α-Al2O3 (R-3c), interstitial Fe, with the pure elements as reservoirs; r2SCAN with HSE06 band edges (remark: a lower state may be missing; not checked against measurements); formation energy with Fermi level in mid gap: 5.49 eV; most stable charge with Fermi level in mid gap: 2 e
tantalum (Ta) (#136), substitutional Ru impurity (Ru_Ta), energetically preferred site among the inequivalent ones; PBEsol on r2SCAN geometries (remark: not checked against measurements); solution energy (against bulk Ru): -0.95 eV